Calculated properties

- Sc2Ni2In [P4/mbm]: DFT-r2SCAN ρ 6.34 g cm⁻³, crystal binding energy relative to isolated atoms 4.47 eV/atom, N(E<sub>F</sub>) 0.53 per eV per atom
- AsCuGa₂Te₂ [I4̄m2]: DFT-r2SCAN ρ 5.73 g cm⁻³, formation energy with respect to competing phases 17 meV atom⁻¹, crystal binding energy relative to isolated atoms 3.19 eV/atom
- Hf2TiC2 [C2/m]: DFT-r2SCAN ρ 10.16 g cm⁻³, formation energy with respect to competing phases 50 meV atom⁻¹, crystal binding energy relative to isolated atoms 7.40 eV/atom, N(E<sub>F</sub>) 0.33 per eV per atom
- In<sub>2</sub>O<sub>9</sub>Sc<sub>4</sub> [P-1]: r²SCAN+rVV10 ρ 5.13 g cm⁻³, formation energy with respect to competing phases 42 meV atom⁻¹, crystal binding energy relative to isolated atoms 6.39 eV/atom
- Sc3Ag4 [I4/mmm]: DFT-r2SCAN ρ 6.90 g cm⁻³, formation energy with respect to competing phases 28 meV atom⁻¹, crystal binding energy relative to isolated atoms 3.61 eV/atom, N(E<sub>F</sub>) 0.43 per eV per atom
- CaCuGe<sub>2</sub>O<sub>6</sub> [C2/c]: r²SCAN+U ρ 4.79 g cm⁻³, formation energy with respect to competing phases 34 meV atom⁻¹
- Al<sub>2</sub>AsSb [I-42d]: r²SCAN+rVV10 ρ 4.04 g cm⁻³, formation energy with respect to competing phases 18 meV atom⁻¹, crystal binding energy relative to isolated atoms 3.74 eV/atom
- BCuS<sub>2</sub> [I-42d]: DFT-r2SCAN ρ 4.09 g cm⁻³, formation energy with respect to competing phases -15 meV atom⁻¹, crystal binding energy relative to isolated atoms 4.43 eV/atom
- Nb3B4 [Immm]: DFT-r2SCAN ρ 7.30 g cm⁻³, formation energy with respect to competing phases -6 meV atom⁻¹, crystal binding energy relative to isolated atoms 7.11 eV/atom, N(E<sub>F</sub>) 0.28 per eV per atom; vs measured: density 7.3 g/cm³
- SbTeSe3 [P21/m]: r²SCAN+rVV10 ρ 5.76 g cm⁻³, formation energy with respect to competing phases 66 meV atom⁻¹, crystal binding energy relative to isolated atoms 2.77 eV/atom, N(E<sub>F</sub>) 0.41 per eV per atom
- Cu4Te5Se [Pmmn]: DFT-r2SCAN ρ 6.72 g cm⁻³, formation energy with respect to competing phases 84 meV atom⁻¹, crystal binding energy relative to isolated atoms 2.96 eV/atom, N(E<sub>F</sub>) 0.58 per eV per atom
- FeNZr<sub>3</sub> [Cmcm]: DFT-r2SCAN ρ 6.96 g cm⁻³, formation energy with respect to competing phases 47 meV atom⁻¹, crystal binding energy relative to isolated atoms 6.15 eV/atom, N(E<sub>F</sub>) 0.68 per eV per atom
- Fe<sub>2</sub>Mo<sub>6</sub>O<sub>24</sub>Rb<sub>2</sub>Ti [P-1]: r²SCAN+U ρ 3.74 g cm⁻³, formation energy with respect to competing phases 0 meV atom⁻¹
- YTaB4 [P6/mmm]: DFT-r2SCAN ρ 8.39 g cm⁻³, formation energy with respect to competing phases -51 meV atom⁻¹, crystal binding energy relative to isolated atoms 6.93 eV/atom, N(E<sub>F</sub>) 0.15 per eV per atom
- CrO<sub>6</sub>SbTi [P4<sub>2</sub>nm]: r²SCAN+U ρ 5.47 g cm⁻³, formation energy with respect to competing phases 2 meV atom⁻¹
- Hf<sub>3</sub>Lu<sub>4</sub>O<sub>12</sub> [P-1]: DFT-r2SCAN ρ 9.94 g cm⁻³, formation energy with respect to competing phases -15 meV atom⁻¹, crystal binding energy relative to isolated atoms 7.56 eV/atom